Calculated properties

Crystal  Case  Functional  Remark  E(σ_max) for electron-impact ionization [eV]
gaseous GaMe(O2CH)  name: (formato)(methyl)gallium  binary-encounter-Bethe (BEB) theory on G0W0 levels//ωB97X-D3(BJ)  not checked against measurements  84
gaseous SbMe2(OSiMe3)  name: dimethyl(trimethylsiloxo)antimony  binary-encounter-Bethe (BEB) theory on Hartree-Fock orbitals with an ωB97M-V threshold  not checked against measurements  72
gaseous In(allyl)Me2  name: (allyl)dimethylindium  binary-encounter-Bethe (BEB) theory on G0W0 levels//ωB97X-D3(BJ)  not checked against measurements  71
gaseous Si(OMe)3(OEt)  name: ethoxytrimethoxysilane  binary-encounter-Bethe (BEB) theory on G0W0 levels//ωB97X-D3(BJ)  not checked against measurements  82
gaseous Zn(SiMe3)  name: (trimethylsilyl)zinc  binary-encounter-Bethe (BEB) theory on G0W0 levels//ωB97X-D3(BJ)  not checked against measurements  66
gaseous GeCl3(SMe)  name: trichloro(methanethiolato)germane  binary-encounter-Bethe (BEB) theory on G0W0 levels//ωB97X-D3(BJ)  not checked against measurements  67
gaseous SbBr3  name: antimony tribromide  binary-encounter-Bethe (BEB) theory on G0W0 levels//ωB97X-D3(BJ)  not checked against measurements  58
gaseous CHCl2Br  name: bromodichloromethane  binary-encounter-Bethe (BEB) theory on G0W0 levels//ωB97X-D3(BJ)  not checked against measurements  68
gaseous SnCl4(NCMe)  name: (acetonitrile)tetrachlorotin  binary-encounter-Bethe (BEB) theory on G0W0 levels//ωB97X-D3(BJ)  not checked against measurements  69
gaseous AlMe2(iPr-amd)  name: (N,N'-diisopropylacetamidinato)dimethylaluminium  binary-encounter-Bethe (BEB) theory on Hartree-Fock orbitals with an ωB97M-V threshold  not checked against measurements  75
gaseous GaCl2(NiPr2)  name: dichloro(diisopropylamido)gallium  binary-encounter-Bethe (BEB) theory on Hartree-Fock orbitals with an ωB97M-V threshold  not checked against measurements  76
gaseous MgCp2(NH3)  name: amminebis(cyclopentadienyl)magnesium  binary-encounter-Bethe (BEB) theory on Hartree-Fock orbitals with an ωB97M-V threshold  not checked against measurements  70